compound, space group, method, result
rhombohedral Fe-Ni-Cu compound FeNi2Cu, "R-3m, rhombohedral", DFT (r2SCAN), formation energy 0.00 eV/atom
tetragonal manganese indium aluminum sulfide (MnInAlS4), "I-4, tetragonal", DFT (r2SCAN), net magnetic moment 0.00 μB/atom
CaIrCuSi2, I-4m2, DFT (r2SCAN), elastic constant (C11) 210 GPa; elastic constant (C12) 70.8 GPa; elastic constant (C13) 90.1 GPa; elastic constant (C33) 203 GPa; elastic constant (C44) 74.2 GPa; elastic constant (C66) 34.0 GPa
trigonal barium calcium plutonium oxide (Ba3CaPu2O9), "P-3m1, trigonal", hybrid DFT (HSE06), theoretical least direct gap 3.04 eV
Cs2CuMoS4, Fddd, r²SCAN+rVV10, theoretical band gap 0.18 eV
hexagonal calcium palladium arsenide (Ca2Pd6As3), "P-62m, hexagonal", DFT (r2SCAN), reflectance (450 nm) 55 %; reflectance (550 nm) 54 %; reflectance (633 nm) 52 %; reflectance (650 nm) 52 %
Hg3NpSe2Cl6, C2/m, r²SCAN+rVV10 shifted to the HSE06 gap, refractive index at long wavelengths 2.15; electronic permittivity 4.62; refractive index at 589 nm 2.25; birefringence at long wavelengths 0.302; birefringence at 589 nm 0.358; Abbe number 16
tetragonal Y-Sc-Pt compound YSc2Pt3, "P4/mmm, tetragonal", DFT (r2SCAN), unscreened plasma energy of free electrons 6.42 eV; least unscreened plasma energy over polarisations 5.72 eV; lowest plasmon 11.68 eV; plasmonic quality −ε1/ε2 at 633 nm 0.62; sunlight absorbed by an opaque piece 37 %; daylight through a 10 nm film 44 %
rhombohedral Sc8P3NS4, "R-3m, rhombohedral", DFT (r2SCAN), mean interband ε2 from 800 to 2500 nm 7.8
tetragonal cadmium gallium aluminum sulfide (CdGaAlS4), "I-4, tetragonal", DFT (r2SCAN), energy above hull 1 meV/atom; cohesive energy 3.76 eV/atom; density 3.52 g/cm³
C34H18O20Sr5, P-1, r²SCAN+rVV10 shifted to the HSE06 gap, refractive index at long wavelengths 1.75; electronic permittivity 3.06; refractive index at 589 nm 1.79; birefringence at long wavelengths 0.194; birefringence at 589 nm 0.221; Abbe number 26
TiTcFeSb, F-43m, hybrid DFT (HSE06), theoretical least direct gap 1.78 eV; theoretical band gap with spin-orbit coupling 1.32 eV; theoretical least direct gap with spin-orbit coupling 1.77 eV
trigonal TiHf3Sb2As2, "P3m1, trigonal", DFT (r2SCAN), shear modulus 64.2 GPa; Young's modulus 163 GPa; Poisson ratio 0.27; density 9.64 g/cm³; hydrostatic bulk modulus 117 GPa; universal anisotropy index 1.1
monoclinic C4H4O2N2, "P2_1/c, monoclinic", r²SCAN+rVV10 shifted to the HSE06 gap, refractive index at long wavelengths 1.99; electronic permittivity 3.95; refractive index at 589 nm 2.18; birefringence at long wavelengths 0.789; birefringence at 589 nm 1.079; Abbe number 4.7
tetragonal Sr-Sc-Ir-Sn compound Sr2ScIr4Sn3, "P-4m2, tetragonal", DFT (r2SCAN), reflectance (450 nm) 46 %; reflectance (550 nm) 43 %; reflectance (633 nm) 49 %; reflectance (650 nm) 50 %
Hf3PdAl3Ge2, P-62m, DFT (r2SCAN), theoretical band gap with spin-orbit coupling 0.00 eV